DFT results

Al2O3 (space group Pbcn) by r²SCAN => formation enthalpy -3.21 eV atom⁻¹; vs lab value: Al2O3 (phase not stated): formation enthalpy = -1676 kJ/mol (298.15 K)
La<sub>2</sub>PdS<sub>5</sub> (space group Pbam) by r²SCAN+rVV10 => formation enthalpy -1.68 eV atom⁻¹
Li<sub>11</sub>Cr<sub>3</sub>Ti<sub>4</sub>O<sub>18</sub> (space group C2/m) by r²SCAN+U => formation enthalpy -2.71 eV atom⁻¹
TaCrC (space group P4/mmm) by r²SCAN => formation enthalpy -0.41 eV atom⁻¹
PdTi3O8 (space group P2/m) by HSE => formation enthalpy -2.44 eV atom⁻¹
NbOsIr (space group I41/amd) by r²SCAN => formation enthalpy -0.45 eV atom⁻¹
Mg<sub>5</sub>CrAs<sub>4</sub> (space group P2<sub>1</sub>/m) by r²SCAN+rVV10 => formation enthalpy -0.62 eV atom⁻¹
Cu2SiO4 (space group P4/nmm) by r²SCAN+U => formation enthalpy -1.73 eV atom⁻¹